DFT results

IrRh2Zn (No. 65) was studied in DFT (PBEsol), where its volume equals 13.6 Å³/atom.
Ag6TeO6 (R-3) was studied in MACE-MPA-0 (machine-learned potential), where its volume equals 15.3 Å³/atom.
Within hybrid DFT (HSE06), BaS2 (No. 71) (+3.6% (010) biaxial strain, out-of-plane dimension fixed) is found to have a ⟨dNN⟩ of 2.498 Å, a minimum distance from S to its nearest neighbors of 2.096 Å and a longest S bond length in the first coordination shell of 2.096 Å.
Ag2CdZrS4 (No. 121) (under biaxial strain of -1.5% in the (100) plane) was studied in DD-r2SCANH, where its theoretical minimum direct band gap equals 2.879 eV.
Within r2SCAN+rVV10, LaRuIrB2 (No. 119) is found to have a D(E) averaged from about 0.2 eV below to about 0.2 eV above EF of 0.242 states/eV per atom.
SnGe4Se6 (No. 12) was studied in MACE-MPA-0 (machine-learned potential), where its ΔEf equals -0.26 eV per atom.
Ti2ZrS4Se2 (P3m1) (+0.5% biaxial strain in the (0001) plane) was studied in rVV10, where its D(E) averaged from about 0.2 eV below to about 0.2 eV above EF equals 0.212 states/eV per atom, its E_strained − E_unstrained equals 0.437 meV/atom and its avg. in-plane stress (+ = tension) equals 0.661 GPa.
Within DFT (r2SCAN), Cs2SrMg2S4 (No. 12) (under biaxial strain of -1.6% in the (001) plane) is found to have a lowest zone-center optical phonon frequency (negative if imaginary) of 40.67 1/cm.
Within DFT (PBEsol), Al6P5As (No. 156) (at 1 GPa) is found to have a theoretical minimum direct band gap of 2.104 eV.
When unstrained SrTiO3 (cubic, Pm-3m) is measured, the refractive index is 2.409 (at 589 nm, synthetic). When unstrained SrTiO3 (perovskite, Pm-3m) is measured, the electronic permittivity is 5.2. cubic SrTiO3 (No. 221) (shear strain of +1.12% between the [110] and [001] directions) was studied in PBEsol+U, where its mean electronic dielectric constant ε∞ equals 5.630 and its isotropically averaged refractive index n(λ → ∞) equals 2.373.
Within N12, Hf2MnVPt4 (Cmmm) (on the lattice of Mo2MnVPt4) is found to have a theoretical energy band gap of 0.00 eV.
Within hybrid DFT (HSE06), Mg3MoP4 (No. 31) (uniaxial [100] strain of -1%) is found to have a lowest zone-center optical phonon frequency (negative if imaginary) of 57.69 1/cm.
Hf4Cr (No. 87) was studied in hybrid DFT (HSE06), where its D(E) averaged from about 0.2 eV below to about 0.2 eV above EF equals 0.645 states/eV per atom, its shear modulus (VRH average) equals 51.33 GPa, its VRH Young's modulus equals 133.6 GPa, its elastic modulus C11 equals 179.9 GPa, its elastic modulus C12 equals 79.56 GPa and its elastic modulus C13 equals 62.39 GPa.
NbB2 (No. 141) was studied in PBEsol+DMFT, where its largest paramagnetic-state d-shell local moment at long times equals 0.075 μ_B, its highest instantaneous on-site magnetic moment of the d electrons equals 1.676 μ_B and its m*/m_band equals 1.057.
Within hybrid DFT (HSE06), CsScS2O8 (P-3m1) is found to have a theoretical minimum direct band gap of 6.266 eV.
Al3NP2 (P63mc) (at 2.5 GPa) was studied in hybrid DFT (HSE06), where its theoretical energy band gap equals 0.94 eV.
K2PbSTe (No. 11) (shear strain of +2.4% between the [100] and [010] directions) was studied in AM05, where its theoretical energy band gap equals 1.17 eV.
CoCu2In (No. 123) (fixed PdCu2In cell) was studied in DFT (LDA), where its magnetic moment per atom equals 0.03 μ_B/atom.
SnBi4Se7 (No. 164) was studied in DFT (LDA), where its bulk elastic modulus equals 49 GPa.
MgTe2 (No. 140) was studied in DFT (LDA), where its D(E) averaged from about 0.2 eV below to about 0.2 eV above EF equals 0.208 states/eV per atom.
Within PBEsol+D3(BJ), Rb2AuCuTe2 (C2/m) is found to have a volume of 33.9 Å³/atom.
RbTlSe (No. 160) was studied in r2SCAN+D3(BJ)-ATM, where its orientationally averaged effective hole mass (harmonic average) equals 0.900 m_e.
Within PET-OMat-S (machine-learned potential), Mg4PtPdGe2 (P-6m2) is found to have a bulk elastic modulus of 82 GPa.
TaNb3C2As2 (No. 156) was studied in DFT (PBEsol), where its ΔEf equals -0.73 eV per atom.
TaMnCrS6 (Cm) was studied in r2SCAN-L (remark: doubtful: it includes the strain energy of another functional's geometry), where its energy relative to the composition-weighted average of TaMn2S6 and TaCr2S6 in their C2/m forms equals -33.32 meV/atom.
Within SCAN, Hf2Zr3MoN6 (P-62m) is found to have a volume of 11.4 Å³/atom.
Mg2Cd3S4Se (R3m) was studied in PET-OMAD-S (machine-learned potential), where its ΔEf equals -0.92 eV per atom.
Within GFN1-xTB (tight binding), CGe4Si (No. 156) (remark: without LO-TO splitting) is found to have a highest-frequency Γ mode without LO–TO splitting of 524 1/cm.
Within hybrid DFT (HSE06), HfRh2Pd (No. 123) (remark: without LO-TO splitting) is found to have a highest-frequency Γ mode without LO–TO splitting of 223 1/cm.
Within hybrid DFT (HSE06), Hf3W3Ge2Si (No. 189) is found to have a volume of 16.8 Å³/atom.
Within DFT (LDA), Ti3Au2Ga (P4/mmm) is found to have a ΔEf of -0.48 eV per atom.
B6Ge (No. 166) was studied in hybrid DFT (HSE06), where its D(E) averaged from about 0.4 eV below to about 0.4 eV above EF equals 0.075 states/eV per atom, its shear modulus (VRH average) equals 97.46 GPa, its VRH Young's modulus equals 245.4 GPa, its elastic modulus C11 equals 427.1 GPa, its elastic modulus C12 equals 110.9 GPa and its elastic modulus C13 equals 61.04 GPa.